The (0001) surface of MnCoGe in P3m1 (ending in Mn over Co) was studied in r2SCAN, where its work function equals 2.94 eV.
Within r2SCAN+rVV10, the (010) surface of Si2Te in Cmcm (ending in Te over Si) is found to have a work function of 4.13 eV.